MS2 gives CaTiO2S in P4/mmm (on the lattice of CaTiO2Se) a theoretical smallest direct gap of 1.751 eV.
HSE06 gives KH in Fm-3m a theoretical smallest direct gap of 4.253 eV.